According to r2SCAN, the PdSi/AlN(000-1) metal-semiconductor junction has a γ_int of 1.62 J m-2. According to r2SCAN+rVV10, rhombohedral NiS(02-21) grown on hexagonal Nb₃S₄(10-10) has a W_sep of 1.77 J m-2, a minimum interfacial distance of 2.19 Å and a contact potential difference of 1.77 eV. At the r2SCAN+rVV10 with HSE06 band edges level, the cubic SrTiO₃(100)/cubic GaSb(100) heterojunction shows a VBM of SrTiO₃ relative to GaSb of -3.43 eV and a CBM of SrTiO₃ relative to GaSb of -0.71 eV. According to r2SCAN with HSE06 band edges, TiSi on N-terminated diamond(110) (remark: this method failed its lab check) has an n-type SBH of 2.52 eV and a p-type SBH of 2.78 eV. According to r2SCAN+rVV10, the tetragonal CuGaS₂(110)/cubic GaP(110) heterojunction has a VBM of CuGaS₂ relative to GaP of 0.23 eV. According to a dielectric-dependent hybrid + SOC, the SrHfO₃/KNbO₃ interface, coherently strained to (001)-oriented Sr₀.₅Pb₀.₅HfO₃ (remark: this method failed a lab check: barrier for electrons) has a CBM of KNbO₃ relative to SrHfO₃ of -2.986 eV. At the r2SCAN+rVV10 with HSE06 band edges level, cubic Fe(110) on top of tetragonal MgF₂(100) (remark: this method failed a lab check: a barrier's change between two metals on one substrate) shows an n-type SBH of 2.87 eV and a p-type SBH of 6.76 eV. At the r2SCAN+rVV10 level, Ag(001) on a KCl(110) substrate shows an interlayer distance at the interface of 2.80 Å. Experimentally, the interface of GaAs with ZnSe has a valence band offset of 0.96 eV (in size). According to r2SCAN+rVV10 with dielectric-dependent hybrid r2SCAN band edges, the cubic GaAs(110)/cubic ZnSe(110) heterojunction has a VBM of GaAs relative to ZnSe of 1.18 eV. At the r2SCAN with hybrid band edges level, the 4H-SiC/a-Mg₂Sc₂O₅ interface (remark: a learned potential made the glass) shows a VBM of 4H-SiC relative to Mg₂Sc₂O₅ of 2.167 eV. At the r2SCAN+rVV10 level, orthorhombic BaCl₂(100) grown on tetragonal SnO₂(100) shows a W_sep of 0.92 J m-2, a minimum interfacial distance of 2.53 Å and a dipole potential step across the interface of -0.89 eV. According to r2SCAN, CoAl on InGaP2(110) has a γ_int of 1.32 J m-2. According to a dielectric-dependent hybrid + SOC, CaSnO3/KNbO3 on CaSnO3(001) (remark: this method failed a lab check: barrier for electrons) has a CBM of KNbO₃ relative to CaSnO₃ of -1.278 eV. According to r2SCAN+rVV10, Pd(111) on BaWO4(101) (scheelite structure) has an interlayer distance at the interface of 2.32 Å. At the r2SCAN+rVV10 level, cubic PtSn₂(110) grown on cubic TaN(100) shows a W_sep of 1.62 J m-2, a minimum interfacial distance of 2.64 Å and a contact potential difference of 1.49 eV. At the r2SCAN level, largely disordered NbPt on amorphous ZrO2 with 4.5 O/nm² between them (remark: a learned potential made the glass) shows a work function of the separated electrode of 4.955 eV.